Co(CO)3(NO) adsorbed on bare Ir(111), coverage 0.98 per nm², reacted: split into CoC2NO3 (on Ir) and CO (on Ir), 1 Co-C bond opened; rev-vdW-DF2 (remark: the same calculation in r2SCAN+rVV10 missed its lab check; other products may be lower); reaction energy for chemisorption from the gas, with reaction at the surface (negative = exothermic): -3.44 eV